formula & case & theory & remark & segregation energy from an interstitial site in bulk W (negative if bound) (most stable site) [eV] \\
\hline
nitrogen at the Σ19 (116)[1-10] symmetric tilt boundary of body-centered cubic W & solute concentration at the boundary of 1 atom/0.62 nm² & DFT (PBEsol) & the same calculation in r2SCAN missed its lab check & -2.69 \\